Simulation summary

According to DFT-r2SCAN, Ti$_{3}$GaC (Pm$\bar{3}$m, #221) (biaxially strained by -3% in the (001) plane) has a density of states within about 0.2 eV of the Fermi level of 0.606 states/eV per atom, an energy relative to the unstrained cell of 33.81 meV/atom and a mean in-plane stress, positive in tension of -13.48 GPa.

According to DFT-PBEsol, SrMgAg$_{5}$ (I$\bar{4}$m2, #119) (biaxially strained by +0.5% in the (001) plane) has a density of states within about 0.2 eV of the Fermi level of 0.391 states/eV per atom, an energy relative to the unstrained cell of 0.410 meV/atom and a mean in-plane stress, positive in tension of 0.675 GPa.

According to DFT-r2SCAN, SrCo$_{2}$O$_{3}$ (Cmmm, #65) ([001]–[010] shear strain: +1.12%) has a density of states within about 0.2 eV of the Fermi level of 0.410 states/eV per atom, a spin polarisation near the Fermi level of -47.73 %, an energy relative to the unstrained cell of 0.094 meV/atom and a shear stress of 0.208 GPa.

At the DFT-PBEsol level, HfWAg (P4/nmm, #129) (with the lattice vectors of HfTaAg) shows a density of states within about 0.2 eV of the Fermi level of 0.466 states/eV per atom.

According to MS2, Hf$_{2}$TaNiSi$_{4}$ (Pmm2, #25) has a density of states within about 0.2 eV of the Fermi level of 0.506 states/eV per atom.

According to DFT-PBEsol, Ti$_{2}$Ag$_{2}$CoCuAl$_{2}$ (P$\bar{4}$m2, #115) has a density of states within about 0.2 eV of the Fermi level of 0.587 states/eV per atom, a spin polarisation near the Fermi level of -10.10 %, a magnetocrystalline anisotropy (positive for an easy axis) of 0.001 meV/atom, a magnetocrystalline anisotropy per volume (positive for an easy axis) of 0.016 MJ/m³, an orbital moment of the most magnetic element of 0.024 μB and a shear modulus (Hill average) of 35.88 GPa.

According to OFR2, HfAu$_{4}$Zn (F$\bar{4}$3m, #216) has a density of states within about 0.2 eV of the Fermi level of 0.401 states/eV per atom.

At the BLYP level, Hf$_{2}$V$_{3}$Rh (R$\bar{3}$m, #166) shows a density of states within about 0.2 eV of the Fermi level of 0.794 states/eV per atom.